* Au2 Cu1 Sn3 [C2/m, no. 12], +1% [010] uniaxial strain: DFT-PBE density of states within about 0.4 eV of the Fermi level 0.370 states/eV per atom, uniaxial stress, positive in tension 0.247 GPa
* N8 Nb3 Ti4 Zr1 [R3m, no. 160]: DFT (LDA) density of states within about 0.4 eV of the Fermi level 0.394 states/eV per atom
* Co4 Ir1 Si10 [I4/mmm, no. 139]: DFT (r2SCAN) density of states within about 0.4 eV of the Fermi level 0.327 states/eV per atom
* MgCo6Ge6 [P6/mmm]: DFT-PBEsol density of states within about 0.4 eV of the Fermi level 0.570 states/eV per atom